Within DFT-LDA, the (110) TaPd surface (P4/mmm) (5.9 Å film) is found to have a N(E) within ~0.2 eV of EF of 0.775 states/eV per atom.